We ran DFT-r2SCAN on Mn2AsTe (P-6m2) and found that its formation energy is -0.40 eV/atom.
We ran DFT-r2SCAN on NaAgIn2S4 (Imma, no. 74) and found that its formation energy is -0.81 eV/atom.
When Cs2MnO3 (Cmce) is calculated with r2SCAN+U, the formation energy is -1.76 eV/atom.
When TiTa3W9Ru2 (I4mm, no. 107) is calculated with DFT-r2SCAN, the formation energy is -0.22 eV/atom.